DFT results

* amorphous In-Ga oxide (In:Ga = 1:5), Ga atom (bonded to 4 O; 3.56 Å from the defect) at an O vacancy (charge +2; the missing O was bonded to 1 In and 2 Ga; nearest metals Ga at 1.7 Å, Ga at 2.3 Å, In at 2.5 Å, Ga at 3.0 Å and Ga at 3.2 Å): DFT-r2SCAN (remark: not checked against measurements; a learned potential made the glass; without the cell's charged background, about 0.2 eV higher per unit of positive charge; with the core hole its sign may differ) Ga 1s binding energy shift in the initial-state approximation, relative to the Ga mean in the pristine film -0.33 eV, initial-state contribution to the Ga 1s binding energy shift, referenced to the same atom with no defect present -0.03 eV
* amorphous indium-gallium oxide (2:1 In:Ga), Ga atom (bonded to 5 O; 1.85 Å from the defect) at an O vacancy (charge 0; the missing O was bonded to 2 In and 2 Ga; nearest metals In at 1.8 Å, Ga at 1.8 Å, In at 2.1 Å, Ga at 2.3 Å and Ga at 3.7 Å): DFT-r2SCAN (remark: not checked against measurements; a learned potential made the glass; with the core hole its sign may differ) Ga 1s binding energy shift in the initial-state approximation, relative to the Ga mean in the pristine film 0.05 eV, initial-state contribution to the Ga 1s binding energy shift, referenced to the same atom with no defect present 0.26 eV
* glassy InGaZnO4, Ga atom (bonded to 4 O; to 5 O without the defect; 2.60 Å from the defect) at an O vacancy with one H 2.3 Å away (charge -1; as H on metal; the missing O was bonded to 1 In and 2 Ga; the metals nearest to the vacant site are Ga at 1.5 Å, Zn at 1.6 Å, Zn at 2.3 Å, Ga at 2.5 Å and Ga at 3.0 Å): DFT-r2SCAN (remark: not checked against measurements; a learned potential made the glass; metals trap two of the electrons, and in HSE06 such forms are almost never as stable as charge +1; without the cell's charged background, about 0.2 eV higher per unit of positive charge; with the core hole its sign may differ) Ga 1s binding energy shift in the initial-state approximation, relative to the Ga mean in the pristine film 0.05 eV, initial-state contribution to the Ga 1s binding energy shift, referenced to the same atom with no defect present 0.48 eV
* In-Ga-Zn oxide (amorphous, 1:3:2 metal atomic ratio), Ga atom (bonded to 4 O; 3.25 Å from the defect) (the highest in shift of 3 such) at interstitial H (charge -1; as a hydroxyl; nearest metals Ga at 2.4 Å, Zn at 2.4 Å, In at 2.7 Å, Ga at 3.0 Å and Ga at 3.0 Å): DFT-r2SCAN (remark: not checked against measurements; a learned potential made the glass; metals trap two of the electrons, and in HSE06 such forms are almost never as stable as charge +1; without the cell's charged background, about 0.2 eV higher per unit of positive charge; with the core hole its sign may differ) Ga 1s binding energy shift in the initial-state approximation, relative to the Ga mean in the pristine film 0.14 eV, initial-state contribution to the Ga 1s binding energy shift, referenced to the same atom with no defect present 0.05 eV
* amorphous gallium-zinc oxide (5:1 Ga:Zn), Ga atom (bonded to 4 O; 2.98 Å from the defect) at an O vacancy (charge 0; the missing O was bonded to 3 Ga; nearest metals Ga at 1.3 Å, Ga at 1.4 Å, Ga at 3.0 Å, Ga at 3.2 Å and Ga at 3.5 Å): DFT-r2SCAN (remark: not checked against measurements; a learned potential made the glass; includes a lasting rearrangement of the glass; with the core hole its sign may differ) Ga 1s binding energy shift in the initial-state approximation, relative to the Ga mean in the pristine film 0.71 eV, initial-state contribution to the Ga 1s binding energy shift, referenced to the same atom with no defect present 0.09 eV
* amorphous gallium-zinc oxide (2:1 Ga:Zn), Ga atom (bonded to 4 O; 3.84 Å from the defect) at interstitial H (charge -1; as H on metal; nearest metals Zn at 1.6 Å, Zn at 1.7 Å, Zn at 2.8 Å, Ga at 3.0 Å and Zn at 3.1 Å): DFT-r2SCAN (remark: not checked against measurements; a learned potential made the glass; usually not the lowest form at this charge; without the cell's charged background, about 0.2 eV higher per unit of positive charge; with the core hole its sign may differ) Ga 1s binding energy shift in the initial-state approximation, relative to the Ga mean in the pristine film -0.07 eV, initial-state contribution to the Ga 1s binding energy shift, referenced to the same atom with no defect present -0.07 eV
* In-Ga-Zn oxide (amorphous, 1:4:1 metal atomic ratio), Ga atom (bonded to 4 O; 3.18 Å from the defect) at an O vacancy holding two H (charge 0; as two H on metals; the missing O was bonded to 3 Ga; nearest metals Ga at 2.1 Å, Ga at 2.3 Å, Ga at 2.9 Å, Zn at 3.0 Å and Ga at 3.2 Å): DFT-r2SCAN (remark: not checked against measurements; a learned potential made the glass; includes a lasting rearrangement of the glass; with the core hole its sign may differ) Ga 1s binding energy shift in the initial-state approximation, relative to the Ga mean in the pristine film 0.32 eV, initial-state contribution to the Ga 1s binding energy shift, referenced to the same atom with no defect present 0.34 eV
* In-Ga-Zn oxide (amorphous, 4:1:1 metal atomic ratio), Ga atom (bonded to 4 O; 2.48 Å from the defect) at interstitial H (charge -1; as a hydroxyl; nearest metals Ga at 2.5 Å, Ga at 2.5 Å, In at 2.6 Å, In at 2.7 Å and In at 2.8 Å): DFT-r2SCAN (remark: not checked against measurements; a learned potential made the glass; the structure isn't a minimum in HSE06; metals trap two of the electrons, and in HSE06 such forms are almost never as stable as charge +1; without the cell's charged background, about 0.2 eV higher per unit of positive charge; with the core hole its sign may differ) Ga 1s binding energy shift in the initial-state approximation, relative to the Ga mean in the pristine film -0.13 eV, initial-state contribution to the Ga 1s binding energy shift, referenced to the same atom with no defect present -0.15 eV
* In-Ga-Zn oxide (amorphous, 1:2:1 metal atomic ratio), Ga atom (bonded to 4 O; 3.55 Å from the defect) at interstitial H (charge -1; as a hydroxyl; nearest metals Ga at 2.4 Å, Zn at 2.6 Å, In at 3.0 Å, Ga at 3.1 Å and Ga at 3.5 Å): DFT-r2SCAN (remark: not checked against measurements; a learned potential made the glass; it may ionize in a larger cell; metals trap two of the electrons, and in HSE06 such forms are almost never as stable as charge +1; without the cell's charged background, about 0.2 eV higher per unit of positive charge; with the core hole its sign may differ) Ga 1s binding energy shift in the initial-state approximation, relative to the Ga mean in the pristine film -0.14 eV, initial-state contribution to the Ga 1s binding energy shift, referenced to the same atom with no defect present 0.08 eV
* In-Ga-Zn oxide (amorphous, 5:1:6 metal atomic ratio), Ga atom (bonded to 4 O; 1.76 Å from the defect) at an O vacancy (charge +2; the missing O was bonded to 2 In and 1 Ga; nearest metals Ga at 1.8 Å, In at 2.4 Å, In at 2.6 Å, Zn at 3.2 Å and In at 3.5 Å): DFT-r2SCAN (remark: not checked against measurements; a learned potential made the glass; without the cell's charged background, about 0.2 eV higher per unit of positive charge; with the core hole its sign may differ) Ga 1s binding energy shift in the initial-state approximation, relative to the Ga mean in the pristine film 0.28 eV, initial-state contribution to the Ga 1s binding energy shift, referenced to the same atom with no defect present 0.21 eV
* glassy Ga2O3, Ga atom (bonded to 5 O; to 4 O without the defect; 2.43 Å from the defect) at interstitial H (charge -1; as a hydroxyl; nearest metals Ga at 2.4 Å, Ga at 2.4 Å, Ga at 2.6 Å, Ga at 2.6 Å and Ga at 2.6 Å): DFT-r2SCAN (remark: not checked against measurements; a learned potential made the glass; metals trap two of the electrons; includes a lasting rearrangement of the glass; without the cell's charged background, about 0.2 eV higher per unit of positive charge; with the core hole its sign may differ) Ga 1s binding energy shift in the initial-state approximation, relative to the Ga mean in the pristine film 0.17 eV, initial-state contribution to the Ga 1s binding energy shift, referenced to the same atom with no defect present -0.14 eV
* amorphous In-Ga-Zn oxide (In:Ga:Zn = 2:1:3), Ga atom (bonded to 5 O; 3.62 Å from the defect) at an O vacancy (charge 0; the missing O was bonded to 1 In and 2 Zn; nearest metals Zn at 1.2 Å, In at 1.8 Å, Zn at 2.5 Å, Zn at 3.3 Å and Zn at 3.3 Å): DFT-r2SCAN (remark: not checked against measurements; a learned potential made the glass; with the core hole its sign may differ) Ga 1s binding energy shift in the initial-state approximation, relative to the Ga mean in the pristine film 0.24 eV, initial-state contribution to the Ga 1s binding energy shift, referenced to the same atom with no defect present 0.07 eV
* amorphous Ga-Zn oxide (Ga:Zn = 1:1), Ga atom (bonded to 4 O; to 5 O without the defect; 2.09 Å from the defect) at an O vacancy (charge +2; the missing O was bonded to 2 Ga and 1 Zn; nearest metals Ga at 2.0 Å, Ga at 2.1 Å, Zn at 2.1 Å, Ga at 2.2 Å and Ga at 3.2 Å): DFT-r2SCAN (remark: not checked against measurements; a learned potential made the glass; includes a lasting rearrangement of the glass; without the cell's charged background, about 0.2 eV higher per unit of positive charge; with the core hole its sign may differ) Ga 1s binding energy shift in the initial-state approximation, relative to the Ga mean in the pristine film 0.42 eV, initial-state contribution to the Ga 1s binding energy shift, referenced to the same atom with no defect present 0.41 eV
* amorphous indium-gallium oxide (1:2 In:Ga), Ga atom (bonded to 4 O; 3.79 Å from the defect) at interstitial H (charge -1; as H on metal; nearest metals In at 1.8 Å, Ga at 2.3 Å, Ga at 2.5 Å, In at 3.0 Å and In at 3.1 Å): DFT-r2SCAN (remark: not checked against measurements; a learned potential made the glass; usually not the lowest form at this charge; without the cell's charged background, about 0.2 eV higher per unit of positive charge; with the core hole its sign may differ) Ga 1s binding energy shift in the initial-state approximation, relative to the Ga mean in the pristine film 0.37 eV, initial-state contribution to the Ga 1s binding energy shift, referenced to the same atom with no defect present -0.03 eV
* In-Ga-Zn oxide (amorphous, 3:2:1 metal atomic ratio), Ga atom (bonded to 4 O; 3.90 Å from the defect) at interstitial H (charge -1; as H on metal; nearest metals In at 1.8 Å, Ga at 1.9 Å, Ga at 2.3 Å, In at 2.6 Å and Ga at 3.7 Å): DFT-r2SCAN (remark: not checked against measurements; a learned potential made the glass; usually not the lowest form at this charge; includes a lasting rearrangement of the glass; without the cell's charged background, about 0.2 eV higher per unit of positive charge; with the core hole its sign may differ) Ga 1s binding energy shift in the initial-state approximation, relative to the Ga mean in the pristine film 0.03 eV, initial-state contribution to the Ga 1s binding energy shift, referenced to the same atom with no defect present 0.11 eV
* amorphous In-Ga-Zn oxide (In:Ga:Zn = 1:1:4), Ga atom (with a share of the trapped electrons; neighbours O at 1.89, 1.92 and 1.92 Å; nearest metal Zn at 2.57 Å; 1.57 Å from the defect) at an O vacancy (charge 0; the missing O was bonded to 1 In, 1 Ga and 2 Zn; nearest metals Ga at 1.6 Å, Zn at 1.7 Å, In at 2.1 Å, Zn at 2.6 Å and Ga at 3.3 Å): DFT-r2SCAN (remark: not checked against measurements; a learned potential made the glass; with the core hole its sign may differ) Ga 1s binding energy shift in the initial-state approximation, relative to the Ga mean in the pristine film 0.32 eV, initial-state contribution to the Ga 1s binding energy shift, referenced to the same atom with no defect present 0.22 eV
* amorphous indium-gallium oxide (1:1 In:Ga), Ga atom (bonded to 4 O; 3.73 Å from the defect) at an O vacancy holding one H (charge -1; as H on metal; the missing O was bonded to 1 In and 2 Ga; nearest metals Ga at 1.6 Å, Ga at 1.6 Å, In at 2.3 Å, In at 3.4 Å and Ga at 3.6 Å): DFT-r2SCAN (remark: not checked against measurements; a learned potential made the glass; metals trap two of the electrons, and in HSE06 such forms are almost never as stable as charge +1; without the cell's charged background, about 0.2 eV higher per unit of positive charge; with the core hole its sign may differ) Ga 1s binding energy shift in the initial-state approximation, relative to the Ga mean in the pristine film -0.02 eV, initial-state contribution to the Ga 1s binding energy shift, referenced to the same atom with no defect present -0.19 eV
* amorphous gallium-zinc oxide (1:5 Ga:Zn), Ga atom (bonded to 4 O; 2.34 Å from the defect) at interstitial H (charge -1; as a hydroxyl; nearest metals Ga at 2.3 Å, Zn at 2.6 Å, Zn at 2.7 Å, Ga at 2.7 Å and Ga at 3.4 Å): DFT-r2SCAN (remark: not checked against measurements; a learned potential made the glass; metals trap two of the electrons, and in HSE06 such forms are almost never as stable as charge +1; without the cell's charged background, about 0.2 eV higher per unit of positive charge; with the core hole its sign may differ) Ga 1s binding energy shift in the initial-state approximation, relative to the Ga mean in the pristine film -0.19 eV, initial-state contribution to the Ga 1s binding energy shift, referenced to the same atom with no defect present -0.40 eV
* In-Ga-Zn oxide (amorphous, 1:1:2 metal atomic ratio), Ga atom (bonded to 4 O; 3.81 Å from the defect) at an O vacancy holding two H (charge +2; as one H on metal and a hydroxyl; the missing O was bonded to 1 Ga and 2 Zn; nearest metals Ga at 1.9 Å, Zn at 2.0 Å, Zn at 2.5 Å, Ga at 3.3 Å and Zn at 3.4 Å): DFT-r2SCAN (remark: not checked against measurements; a learned potential made the glass; without the cell's charged background, about 0.2 eV higher per unit of positive charge; with the core hole its sign may differ) Ga 1s binding energy shift in the initial-state approximation, relative to the Ga mean in the pristine film 0.08 eV, initial-state contribution to the Ga 1s binding energy shift, referenced to the same atom with no defect present 0.11 eV
* In-Ga-Zn oxide (amorphous, 2:3:1 metal atomic ratio), Ga atom (bonded to 5 O; 3.54 Å from the defect) at an O vacancy holding one H (charge +1; as H on metal; the missing O was bonded to 1 In, 2 Ga and 1 Zn; nearest metals Ga at 2.0 Å, Zn at 2.1 Å, In at 2.3 Å, Ga at 2.4 Å and Ga at 3.4 Å): DFT-r2SCAN (remark: not checked against measurements; a learned potential made the glass; includes a lasting rearrangement of the glass; without the cell's charged background, about 0.2 eV higher per unit of positive charge; with the core hole its sign may differ) Ga 1s binding energy shift in the initial-state approximation, relative to the Ga mean in the pristine film 0.08 eV, initial-state contribution to the Ga 1s binding energy shift, referenced to the same atom with no defect present -0.13 eV